Simulation summary

According to PBEsol, CoPd2PtNi8B4 [Cm] has a volume of 9.9 Å³ per atom.
According to PBEsol+DMFT, a freestanding sheet of Mn2Ga2Se5 [P-3m1] (2 monolayers) (remark: not the ground state) has a computed band gap of 0.58 eV.